Computed values

Crystal, Case, Theory, Remark, Result
"alpha-cristobalite SiO2 (101) surface, single silanol coverage 4.9 /nm²", "reaction O-H* + Ni(acac)2 → O-Ni(acac)* + Hacac (first ligand exchange), slab model with a 1.63 nm² lateral cell", ωB97M-V//r2SCAN+rVV10, r2SCAN+rVV10 missed its lab check on barriers; a spin crossing wasn't calculated, "ΔE‡_overall, largest rise from any state to a subsequent one, desorption step included 1.24 eV"
S penetration into Rh(111), "1.8 S atoms/nm², from the lowest-energy site within 2.15 Å below the surface to the lowest-energy site at a depth of 2.15–4.3 Å", BEEF-vdW on rescaled rev-vdW-DF2 geometries, not checked against measurements; a host atom moved far off its site; the saddle leads to a state with a displaced host atom, overall activation barrier E_a (not ZPE-corrected) 2.55 eV
Si(111) terminated with one H per outermost Si atom, "etch step (*Si)SiCl3 + H(g) → *Si• + SiHCl3(g) (H• breaking the last Si-Si back bond), periodic surface cell, 1.15 nm² in area", RPBE//r2SCAN+rVV10, r2SCAN+rVV10 missed its lab check on barriers; no saddle was found; semilocal DFT tends to lower or remove radicals' barriers, "max_(i<j) (E_j − E_i) along the reaction path, including desorption 0.00 eV"
B out-diffusion at the stepped Mo(321) surface, "boron at 1.8 atoms per nm², moving from its lowest energy minimum at depths of 2.15 to 4.3 Å to its lowest at depths up to 2.15 Å", RPBE on rescaled rev-vdW-DF2 geometries, not checked against measurements, overall activation barrier E_a (not ZPE-corrected) 1.25 eV